Simulation summary

With r2SCAN molecular dynamics, we obtain for the recoil ejection of O from the surface of initially bare TiN(100), then modified (added O: 8.4 per nm²) (kick along the outward normal to the O atom, which has 2 O-Ti bonds to the surface and is outermost, 0.71 nm² cell at 0 K, one trajectory after a recoil of 11.04 eV) a force pulling the O back (at 51.16 fs) of 0.54 eV/Å and a force pulling the O back (at 62.3 fs) of 0.26 eV/Å.
Calculations on the recoil ejection of O from the surface of fluorinated bixbyite Y<sub>2</sub>O<sub>3</sub>(111) bearing 3.1 F per nm² in bridging sites (1.94 nm² slab at 0 K, O launched at 10.79 eV along the outward normal from 0.55 Å below the top atom, 3 bonds to substrate Y, single run) with r2SCAN molecular dynamics yield a force pulling the O back (at 48.38 fs) of 0.69 eV/Å, a force pulling the O back (at 59.63 fs) of 0.49 eV/Å and a force pulling the O back (at 71.72 fs) of 0.29 eV/Å.